## Ga0.8Ta0.2O1.7 deposited on indium arsenide
r²SCAN with hybrid band edges results
remark: a learned potential made the glass; this method failed its lab check
electron barrier: 2.05 eV
hole barrier: 3.192 eV

## Fe on SiGe(001)
r²SCAN with HSE06 band edges results
electron barrier: 0.68 eV
hole barrier: 0.36 eV

## Im-3m sodium(110)/Ia-3 indium oxide (110) contact
r²SCAN+rVV10 with HSE06 band edges results
remark: this method failed a lab check: a barrier's change between two metals on one substrate
electron barrier: -0.49 eV
hole barrier: 3.09 eV

## Pm-3m thorium monotelluride (110)/P63/mmc thallium indium disulfide (10-12) contact
r²SCAN+rVV10 with HSE06 band edges results
remark: this method failed a lab check: a barrier's change between two metals on one substrate
electron barrier: -0.32 eV
hole barrier: 1.10 eV